[Ziman's formula (on r²SCAN's electron-phonon coupling, with PBEsol's spin-orbit correction)] HfZrSb (Pnma): d ln ρ_e-ph/dT at room temperature (r2SCAN, SOC-corrected where applicable) = 0.352 % per K
[r²SCAN+rVV10] RbInS2 (C2/c): ΔE_f = -1.2 eV per atom
[r²SCAN+U] CdMnFe4O8 (F-43m): ΔE = E(FM) − E(lowest order, noncollinear included) = 90 meV per magnetic atom
[Boltzmann equation in r²SCAN+U] Mg2Ni3O5 (P2_1/m), temperature: 300: mean fractional phonon linewidth ⟨Γ/ω⟩ at room temperature from r²SCAN+U = 1.3 %, relative contribution of phonon coherences to the lattice thermal conductivity at room temperature (BTE, r2SCAN+U) = 10.95 %
[MPB, on r²SCAN with the gap of HSE06] LiMg2Be8AlN8 (C2/m): min. wavelength for anomalous dispersion (negative β_2) in a waveguide = 497 nm
[r2SCAN meta-GGA] Nb3Bi2 (R-3m): ΔE_f = 0.0 eV per atom
[PBEsol+U] CrNbO4 (Pbcn) (remark: without LO-TO splitting): highest optical phonon frequency at Γ = 813 cm⁻¹
[DFT (PBEsol)] Li2Cu5S5 (C2): crystal density = 4.46 g/cm³, signed distance to the hull of all other phases (positive above) = 26 meV atom⁻¹, DOS(E_F) = 0.52 per eV per atom
[r2SCAN meta-GGA] VRu (P4/nmm): ΔE_f = -0.2 eV per atom
[a learned potential, on a structure that the potential relaxed and DFT didn't] Rh2B (P63/mmc): MLIP-relaxed volume (no DFT relaxation) = 11.33 Å3/atom, formation energy from a machine-learning potential on its own relaxed structure without DFT relaxation = -0.226 eV per atom, MLIP energy above competing phases (MLIP-relaxed structure, no DFT relaxation) = 50 meV atom⁻¹
[r2SCAN meta-GGA] Mg4Nb2WO12 (R-3), (0001) surface: surface energy per unit area = 1.1 J/m^2
[AMSET (on r²SCAN's bands)] beta′-molybdic anhydride, wavelength: 355, thickness: 2000, diameter: 50, bias: 3, gap: HSE06, bands: semilocal, permittivity: 178 (remark: with an input set by hand): μ_n (photodiode) = 35.6 cm² V⁻¹ s⁻¹, μ_h (photodiode) = 6.6 cm² V⁻¹ s⁻¹